When Nb3Ni2Si (niobium nickel silicide) in Fd-3m (compare: mixture) is calculated with DFT-LDA, the volume in LDA is 13.87 Å³ per atom and the formation energy in LDA is -0.445 eV per atom.
We ran DFT-LDA on ZrLuNS2 in P21/c (compare: mixture) and found that its volume in LDA is 16.79 Å³ per atom and its formation energy in LDA is -1.983 eV per atom.